Computed values

Li₃Pd₂Bi₂ in P4̄m2, no. 115
functional: r²SCAN
magnetic moment per atom: 0.00 μB/atom

La₆PtBr₁₀ in P1̄, no. 2
functional: r2SCAN+rVV10
magnetic moment per atom: 0.00 μB/atom

C40 TiSi2 in P6222
functional: r²SCAN
magnetic moment per atom: 0.00 μB/atom

LiNbWO₆ in R3, no. 146
functional: r2SCAN+rVV10
magnetic moment per atom: 0.00 μB/atom